{"formula": "AlTaO4", "sg": "Pbcn, #60", "xc": "evGW0 from r2SCAN", "minimum vertical QP gap in eigenvalue-only self-consistent GW with fixed W (evGW0) [eV]": 5.94}
{"formula": "In2Al4O9", "sg": "P-3c1, #165", "xc": "evGW0 from r2SCAN", "minimum vertical QP gap in eigenvalue-only self-consistent GW with fixed W (evGW0) [eV]": 6.36}